Q: What does r²SCAN + SOC give for cubic KRaLaWO$_{6}$ (No. 216)?
A: The SOC-induced valence-band spin splitting is 0.00 meV and the conduction-electron spin splitting is 0.00 meV.

Q: What does r²SCAN + SOC give for Rb3P6N11 (P4132)?
A: The SOC-induced valence-band spin splitting is 0.00 meV and the conduction-electron spin splitting is 0.00 meV.